DFT results

[r2SCAN] Fe2Nb2O7 (C2/m), (010) surface, 8.1 Å film: specific surface energy = 0.53 J/m²
[HSE06] (10-10)-oriented Sc6MnAs2 surface (P-62m), 18.7 Å thin film (remark: doubtful: it includes the strain energy of another functional's geometry): specific surface energy = 1.06 J/m²
[SevenNet-l3i5 (machine-learned potential)] Sb4Se3Te3 (Immm), (010) surface, 6.0 Å film: specific surface energy = 0.09 J/m²
[MACE-MPA-0 (machine-learned potential)] (100)-oriented Nb2CN surface (Imm2), 4.5 Å thin film: specific surface energy = 2.29 J/m²
[LDA] HfCu2In (Fm-3m), (110) surface, 6.7 Å film (remark: doubtful: it includes the strain energy of another functional's geometry): specific surface energy = 1.80 J/m²
[r²SCAN+rVV10] (100)-oriented LaNiSiN surface (P4/nmm), 7.6 Å thin film: specific surface energy = 1.83 J/m²
[PBEsol] (10-10)-oriented MnIr3Al2 surface (P-3m1), 11.0 Å thin film: specific surface energy = 2.65 J/m²
[r2SCAN] MgTi2C (P63/mmc), (11-20) surface, 7.7 Å film: specific surface energy = 2.15 J/m²